Computed values

Formula  Space group  System  expt.  Theory  Result
Be4Te3Se  I-42m, tetragonal  -  -  HSE06 hybrid DFT  calculated least direct gap 2.76 eV
Na2NiGa6Al20O41  C2/m, monoclinic  temperature: 1600  -  PET-OMat, by classical dynamics at 300 K  linear thermal expansion at 300 K in dynamics under a universal potential 8.8 10⁻⁶/K
CsCuMo3O10  Pnma, orthorhombic  -  -  r2SCAN+U  volume 15.5 Å³ per atom
Ti2Ga5Ge  Cmmm, orthorhombic  -  -  r2SCAN meta-GGA  bulk modulus 114 GPa
Sr7In3O2  Cmmm  -  -  r2SCAN meta-GGA  formation energy -1.31 eV per atom
γ-Ca2SiO4  Pnma, orthorhombic  -  -  HSE06 hybrid DFT  calculated least direct gap 6.07 eV
distorted-rutile NbO2  I41/a, tetragonal  -  density = 5.9 g/cm³ (tetragonal, theoretical density), cohesive energy = 6.9272 eV per atom (tetragonal, 0 K)  r2SCAN meta-GGA  density 5.88 g/cm³; energy above competing phases -20 meV/atom; cohesive energy 6.83 eV/atom
CsLi14TaSb4S20  P21  -  -  r2SCAN+rVV10  calculated band gap 2.53 eV
CsLiO  P4/nmm, tetragonal  gap: G0W0  -  G0W0 from r2SCAN  calculated least direct gap by G0W0, before the exciton 3.92 eV
Zr3O3N2  C2/c, monoclinic  -  -  r2SCAN meta-GGA  volume 14.4 Å³ per atom
Tl2O  P-3m1  -  -  HSE06 hybrid DFT  calculated band gap 0.95 eV
Ti8B16H  P3m1, trigonal  -  -  r2SCAN meta-GGA  calculated band gap 0.00 eV
K3SnPo3  P21/c  -  -  r2SCAN+rVV10  formation energy -0.82 eV per atom
Tl2WO4  P-3m1, trigonal  -  -  HSE06 hybrid DFT  calculated band gap 4.02 eV
MgPd2Pt5  I4/mmm, tetragonal  interstitial C atom (C_i)  -  r2SCAN meta-GGA  binding energy of one added C atom -1.50 eV; volume that one added C atom takes up 10.2 Å³; change of the cell's net moment with one C atom added 0.00 μB
CsAgHfSe3  P21/m, monoclinic  -  -  r2SCAN+rVV10  net magnetic moment 0.00 μB per atom